{"compound": "the reaction Mo(C6H6)(CO)3* + O* → Mo(C6H6)(CO)2* + CO2* on Mo(110) precovered with 9.1 O per nm²", "system": "1.75 nm² cell", "method": "optB88-vdW//rev-vdW-DF2", "remark": "the same calculation in rev-vdW-DF2 missed its lab check on clean surfaces' barriers; the barrier may be far too high, as the path may not begin at the reactant's lowest pose", "E_a relative to separately adsorbed reactants [eV]": 4.45}
{"compound": "surface step N2H4* + F* → NH2NH* + HF* on an Ru(0001) slab carrying 11.8 preadsorbed F atoms per nm²", "system": "in-plane cell area 1.02 nm²", "method": "RPBE//rev-vdW-DF2", "E_a relative to separately adsorbed reactants [eV]": 1.22}
{"compound": "reaction step from Al(CH3)3* and PtF6* to Al(CH3)3F* and PtF5* on the Pt(111) facet", "method": "optB88-vdW//rev-vdW-DF2", "remark": "the same calculation in rev-vdW-DF2 missed its lab check; a bond is so stretched that an adsorbate may be little more than its pieces; only an estimate, as no saddle converged; the top lies below the separated reactants or products", "E_a relative to separately adsorbed reactants [eV]": -0.17}
{"compound": "reaction TiI4* + H* → TiI3* + HI* on Al-terminated γ-TiAl(110) precovered with 8.8 H per nm²", "system": "in-plane cell area 1.37 nm²", "method": "r2SCAN+rVV10//rev-vdW-DF2", "remark": "the same calculation in rev-vdW-DF2 missed its lab check on clean surfaces' barriers; the energy of spin polarization is rev-vdW-DF2's; the barrier may be too high, as the path starts above the reactants' lowest state; the layer rearranges into a higher form than its reference, and a lower one may exist; the path's real top is probably higher; only an estimate, as no saddle converged; the slab's lower magnetic state isn't used", "E_a relative to separately adsorbed reactants [eV]": 2.89}
{"compound": "surface step Al(C2H5)3* + RuF5* → Al(C2H5)3F* + RuF4* on the Al/Ru-terminated (110) face of RuAl", "method": "r2SCAN+rVV10//rev-vdW-DF2", "remark": "the same calculation in rev-vdW-DF2 missed its lab check; the slab's lower magnetic state isn't used; further bonds break past the saddle", "E_a relative to separately adsorbed reactants [eV]": 0.36}
{"compound": "elementary step cyclo[CCCH2CH2CCH(O)CH2CH2]* + O* -> cyclo[CCCH2CH2CH(O)CCH2CH]* + OH* on the Ir(100) surface", "method": "optB88-vdW//rev-vdW-DF2", "remark": "the same calculation in rev-vdW-DF2 missed its lab check", "E_a relative to separately adsorbed reactants [eV]": 1.72}
{"compound": "the reaction Ni(EtCp)2* + H* → Ni(EtCp)* + EtCpH* on Al-terminated Ni2Al3(10-11)", "system": "EtCpH: 1-ethylcyclopentadiene", "method": "RPBE//rev-vdW-DF2", "remark": "the path may rise further; only an estimate, as no saddle converged", "E_a relative to separately adsorbed reactants [eV]": 1.18}
{"compound": "reaction Rh(acac)(CO)2* + O* → Rh(acac)(CO)* + CO2* on Rh(211) precovered with 7.9 O per nm²", "system": "1.78 nm² cell, acac: acetylacetonate", "method": "r2SCAN+rVV10//rev-vdW-DF2", "remark": "the same calculation in rev-vdW-DF2 missed its lab check on clean surfaces' barriers; the surface itself rearranges; the layer rearranges into a higher form than its reference, and a lower one may exist; the barrier may be too high, as the path starts above the reactants' lowest state; the barrier may be too low, as DFT didn't follow the whole path; DFT didn't follow the whole path; the slab's lower magnetic state isn't used", "E_a relative to separately adsorbed reactants [eV]": 2.16}
{"compound": "ZrCpCl3_ads + Al(CH3)2Cl_ads → ZrCpCl2_ads + Al(CH3)2Cl2_ads on Al-terminated D0_23-ZrAl3(110)", "method": "optB88-vdW//rev-vdW-DF2", "remark": "the same calculation in rev-vdW-DF2 missed its lab check; further bonds break past the saddle", "E_a relative to separately adsorbed reactants [eV]": 0.91}
{"compound": "conversion of adsorbed Hf(NH)I4 and adsorbed hydrogen into adsorbed Hf(NH)I3 and adsorbed HI on Hf/N-terminated HfN(100)", "method": "rev-vdW-DF2", "remark": "this method missed its lab check; a much lower path may exist; the path's real top is probably higher; only an estimate, as no saddle converged; a reactant or product has no intact minimum", "E_a relative to separately adsorbed reactants [eV]": 2.14}
{"compound": "elementary step NH3(ads) + F(ads) → NH2(ads) + HF(ads) on the Al-terminated (100) surface of NiAl", "method": "r2SCAN+rVV10//rev-vdW-DF2", "remark": "the same calculation in rev-vdW-DF2 missed its lab check; a lower minimum lies just before the saddle; a reactant or product has no intact minimum", "E_a relative to separately adsorbed reactants [eV]": 1.90}
{"compound": "the reaction RuCl4* + H* → RuCl3* + HCl* on Ru/Si-terminated CsCl-type RuSi(110) precovered with 12.3 H per nm²", "system": "0.97 nm² cell", "method": "RPBE//rev-vdW-DF2", "remark": "the surface itself rearranges; the layer rearranges into a higher form than its reference, and a lower one may exist", "E_a relative to separately adsorbed reactants [eV]": 0.08}
{"compound": "the reaction IrCl(CO)3* + Si* → Ir(CO)3* + SiCl* on Si-terminated IrSi(011) (axes b < a < c) precovered with 7.6 Si per nm²", "system": "1.57 nm² cell", "method": "RPBE//rev-vdW-DF2", "remark": "an adsorbed state may be short-lived; it may split as it lands; the path may rise further; only an estimate, as no saddle converged", "E_a relative to separately adsorbed reactants [eV]": 0.73}
{"compound": "reaction Mo(N(CH3)2)4* + H* → Mo(N(CH3)2)3* + HN(CH3)2* on Si-terminated hexagonal MoSi2(10-11)", "method": "rev-vdW-DF2", "remark": "this method missed its lab check; only an estimate, as no saddle converged; further bonds break past the saddle", "E_a relative to separately adsorbed reactants [eV]": 1.03}
{"compound": "reaction PtCl2(CO)2* + H* → PtCl(CO)2* + HCl* on Si-terminated PtSi(011) (axes b < a < c) precovered with 2.5 H per nm²", "system": "in-plane cell area 1.58 nm²", "method": "optB88-vdW//rev-vdW-DF2", "remark": "the same calculation in rev-vdW-DF2 missed its lab check on clean surfaces' barriers; a pose with a barely broken bond is lower; an adsorbed state may be short-lived; it may split as it lands; the barrier may be too high, as the path starts above the reactants' lowest state", "E_a relative to separately adsorbed reactants [eV]": 1.04}
{"compound": "the reaction NbCl5* + Si* → NbCl4* + SiCl* on Si-terminated NbSi2(10-12) precovered with 13.7 Si per nm²", "system": "1.53 nm² cell", "method": "optB88-vdW//rev-vdW-DF2", "remark": "the same calculation in rev-vdW-DF2 missed its lab check on clean surfaces' barriers; a ligand has nearly left the adsorbed molecule; the surface itself rearranges; the layer has a lower arrangement that the search missed", "E_a relative to separately adsorbed reactants [eV]": 0.76}
{"compound": "reaction Ni(tmeda)Cl2* + Si* → Ni(tmeda)Cl* + SiCl* on Ni/Si-terminated NiSi(111) precovered with 2.6 Si per nm²", "system": "1.54 nm² cell, tmeda: tetramethylethylenediamine", "method": "optB88-vdW//rev-vdW-DF2", "remark": "the same calculation in rev-vdW-DF2 missed its lab check on clean surfaces' barriers; an adsorbed state may be short-lived; further bonds break past the saddle", "E_a relative to separately adsorbed reactants [eV]": 0.48}
{"compound": "Ta(CH3O)5(NH)_ad + H_ad → Ta(CH3O)4(NH)_ad + CH3OH_ad on TaN(10-11) (ε phase, N-terminated)", "method": "RPBE//rev-vdW-DF2", "remark": "a much lower path may exist; further bonds break past the saddle", "E_a relative to separately adsorbed reactants [eV]": 2.31}
{"compound": "NH3* + I* → NH2* + HI* step on the (001) facet of the η2 phase of CuAl with Al/Cu termination, Miller indices referred to axes b < c < a", "method": "RPBE//rev-vdW-DF2", "remark": "a lower minimum lies just before the saddle", "E_a relative to separately adsorbed reactants [eV]": 1.90}
{"compound": "the reaction Si3H8* + Cl* → SiH3SiH2SiH2* + HCl* on Si-terminated TaSi2(10-12) precovered with 7.9 Cl per nm²", "system": "1.53 nm² cell", "method": "RPBE//rev-vdW-DF2", "remark": "the surface itself rearranges; the layer rearranges into a lower form than its reference; an adsorbed state may be short-lived; it may split as it lands; the layer has a lower arrangement that the search missed; the barrier may be too high, as the path starts above the reactants' lowest state; the layer rearranges into a higher form than its reference, and a lower one may exist; may include a further rebuilding of the surface", "E_a relative to separately adsorbed reactants [eV]": 2.75}
{"compound": "reaction Cu(dmap)2* + H* → Cu(dmap)* + Hdmap* on Al-terminated θ-CuAl2(001) precovered with 16.4 H per nm²", "system": "1.83 nm² cell, Hdmap: 1-dimethylamino-2-propanol, dmap: 1-dimethylamino-2-propoxide", "method": "RPBE//rev-vdW-DF2", "remark": "the surface itself rearranges; a bond is so stretched that an adsorbate may be little more than its pieces; the layer rearranges into a higher form than its reference, and a lower one may exist; an adsorbed state may be short-lived; it may split as it lands; the barrier may be far too high, as the path may not begin at the reactant's lowest pose; may include a further rebuilding of the surface", "E_a relative to separately adsorbed reactants [eV]": 3.22}
{"compound": "NH2* + O* → NH* + OH* on the Si-terminated (021) surface of ZrSi2, indexed with axes c < a < b", "method": "r2SCAN+rVV10//rev-vdW-DF2", "remark": "the same calculation in rev-vdW-DF2 missed its lab check", "E_a relative to separately adsorbed reactants [eV]": 0.95}
{"compound": "elementary step MoF5(ads) + H(ads) → MoF4(ads) + HF(ads) on the Si-terminated (110) surface of Mo5Si3", "method": "RPBE//rev-vdW-DF2", "remark": "a much lower path may exist", "E_a relative to separately adsorbed reactants [eV]": 2.31}